DFT results

Task: estimate the DFT-r2SCAN result for an O atom (bonded to 1 In, 1 Ga and 1 Zn; 2.96 Å from the defect) at interstitial H (charge -1; as a hydroxyl; nearest metals Zn at 2.1 Å, Ga at 2.4 Å, In at 2.5 Å, Zn at 2.6 Å and Zn at 2.7 Å) in amorphous InGaZnO4 (remark: not checked against measurements; a learned potential made the glass; metals trap two of the electrons, and in HSE06 such forms are almost never as stable as charge +1; includes a lasting rearrangement of the glass; without the cell's charged background, about 0.2 eV higher per unit of positive charge; with the core hole its sign may differ).
Answer: O 1s binding energy shift in the initial-state approximation, relative to the O mean in the pristine film 0.14 eV and O 1s binding energy shift without final-state effects, relative to the same atom in the absence of the defect 0.31 eV